Simulation summary

PBEsol gives ZrPtNi4 (F-43m) (at 5 GPa) (remark: without LO-TO splitting) a top zone-centre optical mode of 403 cm⁻¹. PBEsol+D3(BJ) predicts that Al₄As₃P (P-4m2, no. 115) (+3% biaxial strain in the (001) plane) has an E_strain of 12.75 meV atom⁻¹ and an average in-plane stress (tensile positive) of 3.049 GPa. PET-MAD-S 1.6 (machine-learned potential) predicts that In2GaPAs2 (I-4m2) has a lowest Γ-point phonon frequency excluding acoustic modes (imaginary reported as negative) of 62.58 cm⁻¹, a Tr(κL)/3 at 300 K of 22.39 W/m·K, a phonon thermal conductivity perpendicular to the c-axis at 300 K of 24.27 W/m·K, a c-axis lattice thermal conductivity at 300 K of 18.63 W/m·K and a directionally averaged lattice thermal conductivity at 300 K without isotope scattering of 22.50 W/m·K. r2SCAN+rVV10 gives F₄In₂Pb (I4/mmm, no. 139) an elastic constant C13 of 21.53 GPa, an elastic constant C33 of 42.80 GPa, an elastic constant C44 of 21.52 GPa and a νH of 0.277. r2SCAN gives Ag₂SSe₃SnZn (Cm, no. 8) a computed band gap of 0.21 eV. M06-SX predicts that As₂CdLi₂Zn (R3m, no. 160) (on the lattice of Li2CdZnP2) has a computed band gap of 1.46 eV. r2SCAN+D3(BJ)+SOC gives AgCsKSb (P2₁/m, no. 11) (-1.2% biaxial strain in the (001) plane) an E_strain of 0.654 meV atom⁻¹ and an average in-plane stress (tensile positive) of -0.236 GPa. SCAN+rVV10 predicts that Hf3VCN3 (Pmmm) has a DOS spin polarization near EF of 29.74 %. BEEF-vdW gives Ag₆BMg₂ (Fm-3m, no. 225) (on the lattice of Mg2Pt6B) a DOS near EF (about ±0.2 eV) of 0.239 states/eV per atom. In the lab, CuInSe2 (I-42d) shows a thermal conductivity of 3.7 W/(m K) (298 K), a thermal conductivity of 3.7 W/(m K) (chalcopyrite, 300 K) and a thermal conductivity of 0.09 W/(cm K) (chalcopyrite). PET-MAD-S 1.6 (machine-learned potential) predicts that chalcopyrite CuInSe2 (I-42d) has a Tr(κL)/3 at 300 K of 6.149 W/m·K, a phonon thermal conductivity perpendicular to the c-axis at 300 K of 6.031 W/m·K, a c-axis lattice thermal conductivity at 300 K of 6.383 W/m·K and a directionally averaged lattice thermal conductivity at 300 K without isotope scattering of 6.182 W/m·K. PBEsol gives MoNb₅ (P4/mmm, no. 123) a computed band gap of 0.00 eV. PET-OMAD-S (machine-learned potential) predicts that Nb₃Si₄Ti₃ (Amm2, no. 38) has an average volume per atom of 15.2 Å3/atom. LDA (VWN) predicts that ZrNi3Si2 (P6/mmm) has a magnetic moment of 0.00 Bohr magnetons per atom. HSE06 gives Bi₃SbTl₄ (P-43m, no. 215) (on the lattice of In4SbBi3) a DOS near EF (about ±0.2 eV) of 0.106 states/eV per atom. PET-OMat-S (machine-learned potential) gives Li2Ga2Se3Te (C2) a lowest Γ-point phonon frequency excluding acoustic modes (imaginary reported as negative) of 62.99 cm⁻¹. MACE-MPA-0 (machine-learned potential) gives AuLi₃ (Pm-3m, no. 221) a formation energy from the elements of -0.37 eV atom⁻¹. LDA gives AgHfMoTi (P4mm, no. 99) a DOS near EF (about ±0.2 eV) of 0.836 states/eV per atom and a mean magnitude of the group velocity on the Fermi surface of 3.633 10⁵ m/s. N12 gives B₂CCuNiY (I-4m2, no. 119) an average volume per atom of 10.8 Å3/atom. GW (G₀W₀@r2SCAN) gives As₂B₃Sb (P3m1, no. 156) (-2.25% biaxial strain in the (10-10) plane) a computed band gap of 1.09 eV. BEEF-vdW gives PbSe₂Zn (Cm, no. 8) a formation energy from the elements of -0.53 eV atom⁻¹. HSE06 predicts that Au₂CdS₃SeSn (Cm, no. 8) (on the lattice of Ag2CdSnS3Se) has a computed minimum direct band gap of 1.336 eV. PBEsol predicts that Si₄Ta₄TiZr₃ (Amm2, no. 38) (remark: doubtful: it relaxed to a cell whose proportions differ from the given one's by over 8%) has a formation energy from the elements of -0.70 eV atom⁻¹. PBEsol predicts that As₃Co₄Ni₄P (I4mm, no. 107) has a frequency of the highest optical mode at Γ in the computed cell of 449.3 cm⁻¹ and an energy of mixing ΔE_mix (reference states: CoNiP and CoNiAs, both in space group P4/nmm) of 6.844 meV atom⁻¹. In experiments on O3SrTi (Pm-3m), the band gap is 3.3 eV (perovskite). LC-ωPBE gives cubic O₃SrTi a computed band gap of 8.57 eV.